DFT results

1. rhombohedral ScIn₃GaN₅ (R3m, no. 160), substitutional Al impurity at the In site (Al_{In}) (site 1 of 3), 1 out of 9: r²SCAN lattice constant a 3.419 Å, lattice constant c 41.81 Å, mean distance from the doped site to its 4 nearest neighbours 1.913 Å, change in volume per atom -2.758 %
2. tetragonal PtPd₄Ni₄(110) (I4/mmm, no. 139), thickness t = 11.3 Å: HSE calculated band gap 0.00 eV